First-principles data

Q: What does BEEF-vdW give for CeLuK2F8 [P4/mmm, #123]?
A: The net magnetic moment is 0.08 μB/atom.

Q: What does HSE06 give for K4CuAgSbBi [Cm] (+1.5% uniaxial strain along [001])?
A: The calculated smallest direct gap is 1.771 eV.

Task: estimate the rev-vdW-DF2 result for SrPbZn2O2S2 [P3m1, #156].
Answer: volume 19.4 Å³/atom

Task: estimate the HSE06 result for TaAu [Cmme, #67].
Answer: density of states within about 0.2 eV of the Fermi level 0.530 states/eV per atom and mean Fermi velocity 6.518 10⁵ m/s